{"formula": "Na2SnSTe2", "sg": "P3m1", "case": "on the lattice of Ag2SnSTe2", "xc": "HSE", "density of states within about 0.2 eV of the Fermi level [states/eV per atom]": 0.456}
{"formula": "Cu2Sb-type manganese aluminum germanide", "sg": "P4/nmm", "case": "+1% (110) biaxial strain", "experiment": "unstrained MnAlGe (Cu2Sb type, P4/nmm): ordered moment = 1.7 μB (for Mn, M(I) site)", "xc": "r2SCAN+rVV10", "density of states within about 0.2 eV of the Fermi level [states/eV per atom]": 0.329, "spin polarisation near the Fermi level [%]": 47.91, "largest spin moment on one atom [μB]": 2.621, "energy relative to the unstrained cell [meV/atom]": 2.813, "mean in-plane stress, positive in tension [GPa]": 2.877}
{"formula": "AgNb8", "sg": "I4/mmm", "xc": "optB86b-vdW", "density of states within about 0.2 eV of the Fermi level [states/eV per atom]": 0.992}
{"formula": "Fe6GaGe", "sg": "P4/mmm", "xc": "GGA-PBEsol", "density of states within about 0.2 eV of the Fermi level [states/eV per atom]": 0.521, "spin polarisation near the Fermi level [%]": -58.86, "shear modulus (Hill average) [GPa]": 85.16, "Young's modulus (Hill average) [GPa]": 224.6, "elastic constant C11 [GPa]": 263.8, "elastic constant C12 [GPa]": 178.3}
{"formula": "MoP3SiTa3", "sg": "Amm2", "xc": "WC", "density of states within about 0.2 eV of the Fermi level [states/eV per atom]": 0.256}
{"formula": "AgCuBi", "sg": "I4mm", "case": "on the lattice of AgCuIn", "xc": "LDA (VWN)", "density of states within about 0.2 eV of the Fermi level [states/eV per atom]": 0.319, "mean Fermi velocity [10⁵ m/s]": 10.06}
{"formula": "ScNb4Cu", "sg": "P4/mmm", "xc": "MS0", "density of states within about 0.2 eV of the Fermi level [states/eV per atom]": 0.982}
{"formula": "BaInPdZn", "sg": "R3m", "xc": "HSE", "density of states within about 0.2 eV of the Fermi level [states/eV per atom]": 0.468, "mean Fermi velocity [10⁵ m/s]": 5.549}
{"formula": "Rh2CdIn3", "sg": "Fmmm", "xc": "mBEEF", "density of states within about 0.2 eV of the Fermi level [states/eV per atom]": 0.429}
{"formula": "BaCd3Pt", "sg": "I4mm", "xc": "HSE", "density of states within about 0.2 eV of the Fermi level [states/eV per atom]": 0.407}
{"formula": "As3B3Ga2Sb2", "sg": "Imm2", "case": "at 16 GPa", "xc": "HSE", "density of states within about 0.2 eV of the Fermi level [states/eV per atom]": 0.039}
{"formula": "AlMoPtW", "sg": "F-43m", "case": "keeping the WMoNiAl lattice", "xc": "GGA-PBEsol", "density of states within about 0.2 eV of the Fermi level [states/eV per atom]": 0.726, "mean Fermi velocity [10⁵ m/s]": 3.411}